Computed values

Compound, Space group, Case, Method, Remark, Electron effective mass m* [m0]
CdZn2Te3, "Cmc21, no. 36", -, DFT-PBEsol, -, 0.08
ordered Hg0.5Zn0.5S0.75Se0.25, "Cm, no. 8", -, WC, -, 0.06
W2S3Te, C2/m, -, HISS, -, 0.51
PbSrHfS4, "Cmmm, no. 65", -, hybrid DFT (HSE06), doubtful, 0.27
Na2Te2AsPO10, P1, -, r²SCAN-L, -, 1.47
MgAl2Se3S, Cm, -, SCAN, -, 0.24
ZnTe, "R-3m, no. 166", "nanosheet, 1 layer", rSCAN, -, 0.11
Al6N4AsP, "Cm, no. 8", -, DFT-PBEsol, -, 0.36
Ca4MnHgO6, "C2/m, no. 12", -, r²SCAN+rVV10, -, 0.57
ordered GaTe0.5Se0.5, "Pnma, no. 62", "nanosheet, 1 layer", PBEsol+D3, -, 0.17
MgHfO3, R-3, -, r²SCAN+D3(BJ), -, 2.14
LiNbFeSn, "F-43m, no. 216", -, DFT (r2SCAN), -, 0.43
GaAlSe3, "Cmc21, no. 36", -, SCAN, -, 0.19
As2S2Se, "P21/c, no. 14", "nanosheet, 1 layer", HISS, -, 0.69
SnAt2, "P63mc, no. 186", -, DFT (LDA), -, 0.18
ordered LiMg0.5Cd1.5ScTe4, "C2, no. 5", -, DFT (LDA), -, 0.49
Cs2HgSnTe4, "I-42m, no. 121", -, DFT-PBEsol, -, 0.29
ordered Mg0.2Cd0.8S, "I-4m2, no. 119", -, DFT (r2SCAN), -, 0.19
BeCdHg2Te4, "I-4, no. 82", -, DFT (r2SCAN), -, 0.07
ThTlTe2Br, "P21/m, no. 11", -, DFT (r2SCAN), -, 1.07
Na2AgCl3, "I4/mmm, no. 139", -, TASK, -, 0.49
Rb4Mg4Bi3As, "I4mm, no. 107", -, DFT (r2SCAN), -, 0.11
α-ZrNCl, "Pmmn, no. 59", -, r²SCAN+D3(BJ), doubtful, 0.54
Ga4NbVP2O16, "I-4, no. 82", -, SG4, -, 5.56
CaGaBSnO6, "R3, no. 146", -, hybrid DFT (HSE06), -, 0.46
RbTlAu2I4, "I222, no. 23", -, DFT-PBEsol, doubtful, 0.78
ordered W0.6Mo0.4S1.4Se0.6, "Cm, no. 8", "nanosheet, 2 layers", optB88-vdW, -, 0.47
WTe2, "P-6m2, no. 187", "nanosheet, 1 layer", TASK, -, 0.29
In3Ga2P5, Imm2, -, DFT (LDA), -, 0.06
MnS2O6F2, P-3, "sheet, 2 layers", HISS, -, 0.61
CsBeBr3, "Cmc21, no. 36", -, DFT (r2SCAN), -, 0.36
Tl2ZrBr6, "R-3, no. 148", -, rev-vdW-DF2, -, 1.55